Within the study of adsorption in HSE06 (starting from r2SCAN's structures), the (001) surface of CaRh3 [C2/m] is found to have a HSE06-calculated hydrogen adsorption energy ΔE_H of -0.688 eV.

A (001) slab of TaNb4B6 [#38] was studied in the study of adsorption in HSE06 (starting from r2SCAN's structures) (remark: on one of two sides that nearly tie), where its HSE06-calculated hydrogen adsorption energy ΔE_H equals -1.22 eV.

Within the study of adsorption in HSE06 (starting from r2SCAN's structures), a (112) slab of Tb4Ru3Cu [#123] is found to have a HSE06-calculated hydrogen adsorption energy ΔE_H of -1.28 eV, a CH3 adsorption energy (HSE06) of -0.24 eV and a HSE06 adsorption energy of H relative to that of CH3 of -1.04 eV.

Within the study of adsorption in HSE06 (starting from r2SCAN's structures), a (001) slab of ZrNiZn4 [#51] is found to have a HSE06-calculated hydrogen adsorption energy ΔE_H of -0.94 eV, a HSE06-calculated sulfur adsorption energy ΔE_S of -2.89 eV and a hydrogen adsorption energy minus sulfur adsorption energy with the HSE06 hybrid functional of 1.95 eV.

Within the study of adsorption in HSE06 (starting from r2SCAN+rVV10's structures), a (11-20) slab of CdGa4Sb4Se [#160] (remark: at this coverage) is found to have a HSE06-calculated hydrogen adsorption energy ΔE_H of 0.81 eV.

A (100) slab of B1 ZrN was studied in the study of adsorption in HSE06 (starting from r2SCAN's structures), where its HSE06-calculated hydrogen adsorption energy ΔE_H equals -0.27 eV.

A (010) slab of Ti2ZnN [#63] was studied in the study of adsorption in HSE06 (starting from r2SCAN's structures), where its HSE06-calculated hydrogen adsorption energy ΔE_H equals -0.69 eV, its OH adsorption energy (HSE06) equals -0.921 eV and its HSE06 adsorption energy of H relative to that of OH equals 0.23 eV.

A (001) slab of Zr4Al2S [#12] was studied in the study of adsorption in HSE06 (starting from r2SCAN's structures), where its HSE06-calculated hydrogen adsorption energy ΔE_H equals -1.46 eV.